Calculated properties

| compound | case | method | remark | isotropic C-13 hyperfine coupling of the atom with the most spin (charge state 0) [MHz] |
|---|---|---|---|---|
| H_i near the SiO2/4H-SiC interface on the polar c-plane faces | 2.4 Å into the 4H-SiC from interface 2, the C face, (000-1), of 4H-SiC against SiO2, bonded to 1 C + 1 Si at charge +1, bonded to 1 C at charge -1 | hybrid DFT (HSE06) | one site in one model; this method missed its lab check | 66.2 |